C28H30N4NiO8 (space group P-1) by r2SCAN+rVV10 => effective density of valence states at 300 K 7.2e+20 per cm³, distance to the next valence band of its spin 0.50 eV, distance to the valence top of the other spin 0.49 eV
NaIn2UI6 (sodium indium uranium iodide) (space group R3) by r2SCAN+U => effective density of valence states at 300 K 2.5e+20 per cm³, distance to the next valence band of its spin 0.01 eV, distance to the valence top of the other spin 0.71 eV
MnSn2F6 (space group C2/c) by r2SCAN+U+rVV10 => effective density of valence states at 300 K 7.4e+19 per cm³, distance to the next valence band of its spin 0.24 eV, distance to the valence top of the other spin 0.38 eV
Fr2RbCmCl6 (space group Fm-3m) by r2SCAN+rVV10 => effective density of valence states at 300 K 4.1e+20 per cm³, distance to the next valence band of its spin 0.00 eV, distance to the valence top of the other spin 0.69 eV